Simulation summary

Q: What does ωB97M-V//r2SCAN+rVV10 give for the reaction [C6H4N3]* + Mo(CO)6 → [C6H4N3]Mo(CO)5* + CO at a full inhibitor layer of benzotriazole (bound by benzotriazole + OH* → C6H4N3* + H2O; 2.1 per nm²) on amorphous SiO2 surface with an OH density of 4.1 nm⁻² (surface cell area 1.45 nm²) (remark: not checked against measurements; an unconfirmed saddle; one patch of a glass that a learned potential made; the slab has a lower form)?
A: The transition-state energy (relative to the separated reactants) is 0.78 eV and the activation barrier (from the adsorbed state) is 1.56 eV.